{"compound": "w-aluminum nitride", "system": "Hf incorporated on the Al sublattice (HfAl), charge 0, spin 1/2, about Cs symmetry, nucleus: N with 4 Al at 1.87 to 1.90 Å, 3.55 Å from the atom with the most spin", "method": "HSE06", "a_iso(¹⁴N) [MHz]": 24.5, "¹⁴N anisotropic hyperfine constant b (A∥ = a + 2b) [MHz]": 1.67, "¹⁴N quadrupole coupling constant e²qQ/h [MHz]": 0.13, "nuclear quadrupole coupling asymmetry η": 0.75, "Voronoi spin population of the atom [electrons]": 0.047, "atomic s spin population ρs (PAW sphere) [electrons]": 0.008}
{"compound": "boron nitride", "space_group": "F-43m", "system": "complex formed by Mg incorporated on the B sublattice and C incorporated on the N sublattice (MgB–CN), charge +1, spin 1/2, about C1 symmetry, nucleus: N with 3 B at 1.50 to 1.52 Å and 1 Mg at 1.86 Å, 2.91 Å from the atom with the most spin", "method": "PBEsol on HSE06 geometries", "remark": "probably depends on the cell's size", "a_iso(¹⁴N) [MHz]": 1.02, "¹⁴N anisotropic hyperfine constant b (A∥ = a + 2b) [MHz]": 3.03, "¹⁴N quadrupole coupling constant e²qQ/h [MHz]": -2.54, "Voronoi spin population of the atom [electrons]": 0.052}
{"compound": "β-Si3N4", "space_group": "P63/m", "system": "C on Si's site next to Ti on Si's site, charge -1, spin 1/2, about Cs symmetry, nucleus: N with 1 C at 1.34 Å, 1 Si at 1.71 Å and 1 Ti at 1.99 Å, 1.99 Å from the atom with the most spin", "method": "HSE06", "a_iso(¹⁴N) [MHz]": -2.64, "¹⁴N anisotropic hyperfine constant b (A∥ = a + 2b) [MHz]": -0.53, "Voronoi spin population of the atom [electrons]": 0.019, "atomic s spin population ρs (PAW sphere) [electrons]": -0.001, "spin-up minus spin-down p occupation in the atom's PAW sphere [electrons]": -0.008}
{"compound": "wurtzite gallium nitride", "system": "complex formed by a native N interstitial and Ge incorporated on the Ga sublattice (N_i–Ge_Ga), charge +1, spin 1/2, about C1 symmetry, nucleus: N with 4 Ga at 1.93 to 1.96 Å, 2.83 Å from the atom with the most spin", "method": "DD-PBE0 on HSE06 geometries", "a_iso(¹⁴N) [MHz]": 9.43, "¹⁴N anisotropic hyperfine constant b (A∥ = a + 2b) [MHz]": 2.12, "¹⁴N quadrupole coupling constant e²qQ/h [MHz]": -0.50, "Voronoi spin population of the atom [electrons]": 0.040}